{"compound": "polar orthorhombic (Pca21) ZrO2 with Nd on 6.25% of the cation sites and compensating vacancies on 1.56% of the O sites", "system": "ε_biax = +2%, (111) film, one Zr30Nd2O63 SQS, monodomain, axes: 1 long, 3 along P (P = 0 in fluorite)", "method": "r²SCAN+rVV10", "remark": "not checked against measurements", "stiffness matrix element C11 [GPa]": 274, "stiffness matrix element C22 [GPa]": 340, "stiffness matrix element C33 [GPa]": 344, "stiffness matrix element C23 [GPa]": 104, "stiffness matrix element C13 [GPa]": 75, "stiffness matrix element C12 [GPa]": 94}
{"compound": "hexagonal boron nitride", "system": "(H(i)–O(N)) defect complex, at the measured lattice, charge 0, atom: O with 3 B at 1.43 to 1.72 Å, part of the defect", "method": "HSE06 ΔSCF on r²SCAN geometries", "remark": "such values missed their lab check", "O 1s core-level binding energy shift relative to substitutional O on the N site in charge state +1 [eV]": -2.56}
{"compound": "substitutional nitrogen (N_O) near the interface in an amorphous Al2O3-on-InGaZnO4 stack, both layers amorphous", "system": "within non-crystalline InGaZnO4, 6.5 Å from interface no. 1", "method": "r²SCAN", "remark": "one site in one model; a metastable level in HSE06; the glass itself may hold the carrier; includes a wider rearrangement of the stack; its depth differs with its charge; the same calculation in HSE06 missed its lab check", "E_t − E_v (+4/+3), a-InGaZnO4 [eV]": 0.22}
{"compound": "MgF2 surface with (110) orientation", "system": "reaction Mg* + F* + Hdmae(g) → Mg(dmae)* + HF(g) (dmae = 2-dimethylaminoethoxide) at a top Mg atom (originally bonded to 5 F), periodic surface cell, 1.58 nm² in area", "method": "rev-vdW-DF2//r²SCAN+rVV10", "remark": "not checked against measurements", "ΔE of ligand uptake [eV]": -0.41}
{"compound": "amorphous In-Ga-Zn oxide (In:Ga:Zn = 2:3:1)", "system": "Ga atom (bonded to 5 O; 2.96 Å from the defect) at an O vacancy holding one H (charge -1; as H on metal; the missing O was bonded to 2 In and 2 Ga; nearest metals In at 1.6 Å, In at 2.1 Å, Ga at 2.2 Å, Ga at 2.3 Å and Zn at 3.4 Å)", "method": "HSE06 on r²SCAN geometries", "remark": "such values missed their lab check; a learned potential made the glass; metals trap two of the electrons, and in HSE06 such forms are almost never as stable as charge +1", "⁷¹Ga C_Q [MHz]": 10.1}
{"compound": "In-Ga-Zn oxide (amorphous, 1:4:1 metal atomic ratio)", "system": "O atom (bonded to 3 Ga; 2.84 Å from the defect) at interstitial H (charge -1; as H on metal; nearest metals Ga at 1.6 Å, Zn at 2.4 Å, Ga at 2.8 Å, Zn at 2.9 Å and Ga at 3.0 Å)", "method": "r²SCAN", "remark": "not checked against measurements; a learned potential made the glass; usually not the lowest form at this charge; without the cell's charged background, about 0.2 eV higher per unit of positive charge; with the core hole its sign may differ", "initial-state O 1s core-level shift (CLS) from the mean O binding energy in the defect-free film [eV]": 0.02, "O 1s BE shift (initial state only, same atom, defective minus pristine) [eV]": -0.06}
{"compound": "zinc-blende InP", "space_group": "F-43m", "system": "Si on P's site, charge 0, spin 1/2, about Cs symmetry, nucleus: In with 4 P at 2.56 to 2.57 Å, 6.47 Å from the atom with the most spin, mean of 2 alike", "method": "DD-PBE0 on HSE06 geometries", "remark": "sensitive to the k-mesh", "integrated spin magnetization in the atom's Voronoi volume [electrons]": 0.008}
{"compound": "InGaZnO4 (indium gallium zinc oxide)", "space_group": "P2/m", "system": "(F(i)–W(In)) defect complex, Ga and Zn ordered in rows, charge +1, spin 1/2, on the In site with 6 O at a mean 2.19 Å, about Cs symmetry, nucleus: Ga with 5 O at 1.86 to 2.09 Å, 3.64 Å from the atom with the most spin", "method": "PBEsol on HSE06 geometries", "remark": "sensitive to the k-mesh", "C_Q(⁶⁹Ga) [MHz]": 20.8, "integrated spin magnetization in the atom's Voronoi volume [electrons]": 0.003}
{"compound": "cubic SrTiO3 (Pm-3m) with F/(F+O) = 4.17% (2.1×10²¹ cm⁻³)", "system": "periodic dopants in the neutral charge state, lattice vectors of the r2SCAN-relaxed undoped host, spin-orbit effects omitted", "method": "TASK on r²SCAN geometries", "remark": "not checked against measurements; forms that distort the whole host were lower", "shift on doping of the fourth-lowest level into which the valence band edge splits [eV]": 0.005, "spectral weight of the fourth-lowest level into which the valence band edge splits [%]": 33}
{"compound": "In-Ga-Zn oxide (amorphous, 5:1:3 metal atomic ratio)", "system": "O atom (bonded to 4 In; 2.43 Å from the defect) at an O vacancy holding one H (charge -1; as H on metal; the missing O was bonded to 4 In; nearest metals In at 1.8 Å, In at 1.9 Å, In at 2.1 Å, In at 2.8 Å and Ga at 3.7 Å)", "method": "LAK on r²SCAN geometries", "remark": "such values missed their lab check; a learned potential made the glass; it may ionize in a larger cell; metals trap two of the electrons, and in HSE06 such forms are almost never as stable as charge +1", "¹⁷O quadrupole coupling C_Q (eQV_zz/h) [MHz]": 2.33}
{"compound": "gaseous SnMe3(OMe)", "system": "name: methoxotrimethyltin", "method": "G0W0@ωB97X-D3(BJ)//ωB97X-D3(BJ)", "remark": "not checked against measurements", "ionisation energy of occupied level 2, counted from the highest, degenerate levels grouped [eV]": 10.1, "ionisation energy of occupied level 3, counted from the highest, degenerate levels grouped [eV]": 10.7, "ionisation energy of occupied level 4, counted from the highest, degenerate levels grouped [eV]": 13.4, "ionisation energy of occupied level 5, counted from the highest, degenerate levels grouped [eV]": 14.1, "ionisation energy of occupied level 6, counted from the highest, degenerate levels grouped [eV]": 14.3, "ionisation energy of occupied level 7, counted from the highest, degenerate levels grouped [eV]": 14.6}
{"compound": "Li interstitial defect near the interface between SiO2 and the underlying Si3N4", "system": "3.2 Å into the amorphous SiO2 from interface 2, bonded to 3 O at charge +1", "method": "HSE06", "remark": "one site in one model; shallow levels aren't counted", "stable charge state across the a-Si3N4 band gap [e]": 1}
{"compound": "Pt adatom on bare WC(0001), W-terminated", "method": "RPBE", "remark": "the same calculation in r2SCAN+rVV10 missed its lab check on metal adatoms", "adatom binding energy relative to the free atom (negative = bound) [eV]": -5.685}
{"compound": "Si2Cl6 adsorbed on the clean Pt(111) surface", "system": "coverage 0.94 × 10¹⁴ cm⁻², molecular state", "method": "r²SCAN+rVV10", "remark": "at best metastable, as a reacted form is lower in r2SCAN+rVV10", "slab deformation energy [eV]": 0.00, "adsorbate deformation energy [eV]": 0.08, "ΔE_int of the deformed adsorbate and slab [eV]": -0.99, "dispersion component of the adsorption energy from the nonlocal correlation functional [eV]": -0.71}
{"compound": "bare cubic TaN(100), distorted", "system": "N atom (bonded to 2 C and Sn; N-C 1.43 to 1.44 Å, N-Sn 2.13 Å) of intact adsorbed Sn(NMe2)4, coverage 0.65 per nm²", "method": "r²SCAN ΔSCF on r²SCAN+rVV10 geometries", "remark": "its lab check passed, but had no case like this; the thin slab distorts; the surface is metastable, as it has a lower form; the slab is probably too thin, so it may be 0.4 eV off; at best metastable, as a reacted form is lower", "N 1s core-level binding energy relative to E_F (calibrated against one experimental peak) [eV]": 398.80, "nitrogen 1s core-electron binding energy shift (ΔCEBE) from the same level in the substrate [eV]": 0.38, "initial-state contribution to the substrate-referenced nitrogen 1s binding-energy shift [eV]": -0.66, "final-state contribution to the N 1s core-level shift relative to the substrate peak [eV]": 1.04}
{"compound": "the reactant complex of the gas-phase oxidative addition RuCl4 + H2O → RuH(OH)Cl4", "system": "singlet", "method": "PBE0-D3(BJ)//ωB97X-D3(BJ)", "remark": "not checked against measurements; a ground state's spin is unsure", "enthalpy minus the summed enthalpies of the isolated reactants, all at 298 K [kJ/mol]": -52.1}
{"compound": "a-GaZnO (Ga:Zn = 2:1)", "system": "O atom (bonded to 2 Ga and 1 Zn; 3.44 Å from the defect) at interstitial H (charge -1; as H on metal; nearest metals Ga at 1.6 Å, Zn at 1.9 Å, Ga at 3.0 Å, Ga at 3.3 Å and Ga at 3.6 Å)", "method": "LAK on r²SCAN geometries", "remark": "such values missed their lab check; a learned potential made the glass; usually not the lowest form at this charge; includes a lasting rearrangement of the glass", "¹⁷O quadrupole coupling C_Q (eQV_zz/h) [MHz]": 4.73}
{"compound": "Ni3Si (trinickel silicide)", "space_group": "Pm-3m", "system": "Ga(i) migration", "method": "r²SCAN", "Bader charge on Ga at the saddle point [e]": 0.13, "m_Ga at the TS [μ_B]": 0, "transition-state relaxation volume [Å^3]": 23.8, "shortest Ga-Ni interatomic distance at the saddle point [angstrom]": 2.12, "shortest Ga-Si interatomic distance at the saddle point [angstrom]": 2.31}
{"compound": "TiTaN2", "space_group": "I41/amd", "system": "neutral point defect V(Ta), reconstructed geometry, one Ti leaves its site to form an antisite Ti_Ta, μ_Ta = μ(pure Ta)", "method": "r²SCAN", "remark": "not checked against measurements; the real crystal is probably full of vacancies, unlike this ideal one", "energy of formation [eV]": -0.8}
{"compound": "GaSb(110) (clean surface)", "system": "etch step *GaF + HF(g) → *GaF-F + H (on 1 Sb), where F is shared with Ga (HF splitting its H-F bond; once the site has reacted with 1 HF), simulation box with 1.58 nm² in-plane area", "method": "rev-vdW-DF2//r²SCAN+rVV10", "remark": "not checked against measurements", "ΔE_ads prior to reaction (< 0 when bound) [eV]": -0.73, "E_rxn (product minus isolated reactants) [eV]": -0.33}
{"compound": "In-Ga-Zn oxide (amorphous, 1:1:2 metal atomic ratio)", "system": "Zn atom (bonded to 4 O; 3.87 Å from the defect) at an O vacancy holding one H (charge -1; as H on metal; the missing O was bonded to 2 In and 2 Zn; nearest metals Zn at 1.9 Å, In at 2.1 Å, Zn at 2.7 Å, In at 3.0 Å and Ga at 3.2 Å)", "method": "HSE06 on r²SCAN geometries", "remark": "such values missed their lab check; a learned potential made the glass; metals trap two of the electrons, and in HSE06 such forms are almost never as stable as charge +1; the sign means little, as η is near 1", "zinc-67 quadrupolar coupling C_Q [MHz]": -11.2}
{"compound": "P21/c-phase Hf0.5Zr0.5O2 with 12.5% of cation sites Gd, 6.25% of cation sites Si and 3.12% of O sites vacant to compensate charge", "system": "zero external stress, random alloy modelled by one Hf13Zr13Gd4Si2O62 SQS", "method": "r²SCAN+rVV10", "remark": "not checked against measurements", "tr(ε_∞)/3": 4.49}
{"compound": "InAlP2", "space_group": "P-4m2", "system": "point defect C(In), under the most favourable growth conditions for the dopant, Δμ_C = 0 eV and Δμ_In = -0.76 eV relative to the elemental phases", "method": "r²SCAN with HSE06 band edges", "remark": "not checked against measurements", "ΔE_f(q = +1) with the Fermi energy at the VBM [eV]": 2.92, "ΔE_f(q = 0) with the Fermi energy at the VBM [eV]": 4.18, "ΔE_f(q = -1) with the Fermi energy at the VBM [eV]": 5.74, "ΔE_f(q = -2) with the Fermi energy at the VBM [eV]": 8.14, "midgap formation energy [eV]": 4.05}
{"compound": "In-Ga-Zn oxide (amorphous, 4:1:1 metal atomic ratio)", "system": "O atom (bonded to 3 In; 2.80 Å from the defect) at an O vacancy (charge 0; the missing O was bonded to 4 In; nearest metals In at 2.0 Å, In at 2.1 Å, In at 2.5 Å, In at 2.7 Å and Ga at 3.4 Å)", "method": "HSE06 on r²SCAN geometries", "remark": "such values missed their lab check; a learned potential made the glass", "¹⁷O quadrupole coupling C_Q (eQV_zz/h) [MHz]": 5.49}